formula & system & theory & remark & result \\
\hline
amorphous In-Ga-O with In:Ga = 2:1 & O atom (bonded to 3 In; 3.23 Å from the defect) at an O vacancy with one H 2.6 Å away (charge -1; as H on metal; the missing O was bonded to 3 In and 1 Ga; the metals nearest to the vacant site are In at 1.7 Å, Ga at 2.2 Å, In at 2.2 Å, Ga at 2.5 Å and Ga at 3.5 Å) & HSE06 on r2SCAN geometries & such values missed their lab check; a learned potential made the glass; metals trap two of the electrons, and in HSE06 such forms are almost never as stable as charge +1 & ¹⁷O quadrupolar coupling constant C_Q 5.33 MHz \\
amorphous In-Ga-O with In:Ga = 1:5 & O atom (bonded to 3 Ga; 3.14 Å from the defect) at an O vacancy (charge +2; the missing O was bonded to 1 In and 2 Ga; nearest metals Ga at 2.5 Å, In at 2.7 Å, In at 3.4 Å, Ga at 3.6 Å and Ga at 3.7 Å) & LAK on r2SCAN geometries & such values missed their lab check; a learned potential made the glass; includes a lasting rearrangement of the glass & ¹⁷O quadrupolar coupling constant C_Q 5.93 MHz \\
amorphous Ga-Zn-O with Ga:Zn = 5:1 & O atom (bonded to 3 Ga at 1.85 to 1.91 Å) (the higher in coupling of 2 such), pristine structure from quench run 6 & LAK on r2SCAN geometries & such values missed their lab check; a learned potential made the glass & ¹⁷O quadrupolar coupling constant C_Q 5.94 MHz \\
a-InGaZnO (In:Ga:Zn = 1:3:6) & O atom (bonded to 1 In and 3 Zn; 2.82 Å from the defect) at interstitial H (charge +1; as a hydroxyl; nearest metals Zn at 2.4 Å, Zn at 2.4 Å, Zn at 2.6 Å, Ga at 2.8 Å and Zn at 2.8 Å) & DFT-r2SCAN & such values missed their lab check; a learned potential made the glass; includes a lasting rearrangement of the glass & ¹⁷O quadrupolar coupling constant C_Q -2.34 MHz; EFG asymmetry parameter η 0.58 \\
amorphous Ga-Zn oxide (Ga:Zn = 2:1) & O atom (bonded to 1 Ga and 3 Zn; 3.83 Å from the defect) at an O vacancy (charge 0; the missing O was bonded to 3 Ga; nearest metals Ga at 1.6 Å, Ga at 1.7 Å, Zn at 3.4 Å, Zn at 3.4 Å and Ga at 3.5 Å) & HSE06 on r2SCAN geometries & such values missed their lab check; a learned potential made the glass; includes a lasting rearrangement of the glass & ¹⁷O quadrupolar coupling constant C_Q 0.70 MHz \\
amorphous In-Ga-O with In:Ga = 1:2 & O atom (bonded to 2 In and 1 Ga; 3.26 Å from the defect) at an O vacancy holding one H (charge +1; as H on metal; the missing O was bonded to 1 In and 2 Ga; nearest metals Ga at 1.9 Å, In at 2.3 Å, Ga at 2.5 Å, Ga at 2.8 Å and Ga at 3.5 Å) & DFT-r2SCAN & such values missed their lab check; a learned potential made the glass; the sign means little, as η is near 1 & ¹⁷O quadrupolar coupling constant C_Q 4.13 MHz; EFG asymmetry parameter η 0.93 \\
amorphous Ga-Zn-O with Ga:Zn = 1:2 & O atom (bonded to 1 Ga and 3 Zn; 3.88 Å from the defect) at interstitial H (charge -1; as H on metal; nearest metals Zn at 1.7 Å, Zn at 1.8 Å, Zn at 1.9 Å, Zn at 2.6 Å and Zn at 3.3 Å) & DFT-r2SCAN & such values missed their lab check; a learned potential made the glass; usually not the lowest form at this charge & ¹⁷O quadrupolar coupling constant C_Q -2.63 MHz; EFG asymmetry parameter η 0.48 \\
amorphous form of InGaZnO$_4$ & O atom (bonded to 1 In, 1 Ga and 2 Zn; 2.91 Å from the defect) at an O vacancy with one H 2.7 Å away (charge -1; as H on metal; the missing O was bonded to 1 In and 3 Zn; the metals nearest to the vacant site are In at 1.4 Å, Zn at 2.2 Å, Zn at 2.4 Å, Zn at 3.0 Å and In at 3.2 Å) & HSE06 on r2SCAN geometries & such values missed their lab check; a learned potential made the glass; metals trap two of the electrons, and in HSE06 such forms are almost never as stable as charge +1; includes a lasting rearrangement of the glass & ¹⁷O quadrupolar coupling constant C_Q 3.31 MHz \\
a-InGaZnO (In:Ga:Zn = 2:3:1) & O atom (bonded to 1 In and 2 Ga at 1.81 to 2.09 Å), pristine structure from quench run 6 & LAK on r2SCAN geometries & such values missed their lab check; a learned potential made the glass & ¹⁷O quadrupolar coupling constant C_Q 4.08 MHz \\
a-InGaZnO (In:Ga:Zn = 1:2:1) & O atom (bonded to 1 In, 1 Ga and 1 Zn; 2.75 Å from the defect) at an O vacancy holding one H (charge +1; as H on metal; the missing O was bonded to 1 In and 2 Ga; nearest metals Ga at 1.8 Å, In at 2.3 Å, Zn at 2.8 Å, Zn at 2.8 Å and Zn at 3.1 Å) & DFT-r2SCAN & such values missed their lab check; a learned potential made the glass & ¹⁷O quadrupolar coupling constant C_Q 5.25 MHz; EFG asymmetry parameter η 0.49 \\
amorphous form of Ga$_2$O$_3$ & O atom (bonded to 3 Ga; to 4 Ga without the defect; 2.30 Å from the defect) at an O vacancy holding one H (charge +1; as H on metal; the missing O was bonded to 3 Ga; nearest metals Ga at 1.9 Å, Ga at 2.1 Å, Ga at 2.1 Å, Ga at 3.0 Å and Ga at 3.2 Å) & LAK on r2SCAN geometries & such values missed their lab check; a learned potential made the glass & ¹⁷O quadrupolar coupling constant C_Q 4.10 MHz \\
amorphous In-Ga-Zn oxide (In:Ga:Zn = 2:1:3) & O atom (bonded to 2 Ga and 1 Zn; 2.91 Å from the defect) at an O vacancy holding one H (charge -1; as H on metal; the missing O was bonded to 2 In and 2 Zn; nearest metals Zn at 1.7 Å, In at 1.8 Å, Zn at 2.0 Å, In at 2.4 Å and In at 3.5 Å) & HSE06 on r2SCAN geometries & such values missed their lab check; a learned potential made the glass; it may ionize in a larger cell; metals trap two of the electrons, and in HSE06 such forms are almost never as stable as charge +1 & ¹⁷O quadrupolar coupling constant C_Q 4.84 MHz \\
a-InGaZnO (In:Ga:Zn = 1:4:1) & O atom (bonded to 3 Ga at 1.82 to 2.01 Å), pristine structure from quench run 6 & r2SCAN with semicore states & such values missed their lab check; a learned potential made the glass & ¹⁷O quadrupolar coupling constant C_Q 3.77 MHz \\
amorphous Ga-Zn oxide (Ga:Zn = 1:1) & O atom (bonded to 1 Ga and 2 Zn; to 1 Ga and 3 Zn without the defect; 3.63 Å from the defect) at interstitial H (charge -1; as a hydroxyl; nearest metals Zn at 2.5 Å, Ga at 2.5 Å, Zn at 2.5 Å, Ga at 2.6 Å and Ga at 3.0 Å) & HSE06 on r2SCAN geometries & such values missed their lab check; a learned potential made the glass; metals trap two of the electrons; includes a lasting rearrangement of the glass; the sign means little, as η is near 1 & ¹⁷O quadrupolar coupling constant C_Q 3.31 MHz \\
amorphous In-Zn-O with In:Zn = 1:5 & O atom (bonded to 4 Zn; 3.22 Å from the defect) at interstitial H (charge -1; as a hydroxyl; nearest metals Zn at 2.4 Å, Zn at 2.5 Å, Zn at 2.7 Å, Zn at 2.8 Å and In at 2.8 Å) & LAK on r2SCAN geometries & such values missed their lab check; a learned potential made the glass; it may ionize in a larger cell; metals trap two of the electrons, and in HSE06 such forms are almost never as stable as charge +1; includes a lasting rearrangement of the glass & ¹⁷O quadrupolar coupling constant C_Q 2.59 MHz \\
amorphous In-Zn-O with In:Zn = 1:3 & O atom (bonded to 2 In and 2 Zn at 1.93 to 2.55 Å), pristine structure from quench run 7 & LAK on r2SCAN geometries & such values missed their lab check; a learned potential made the glass & ¹⁷O quadrupolar coupling constant C_Q -2.27 MHz \\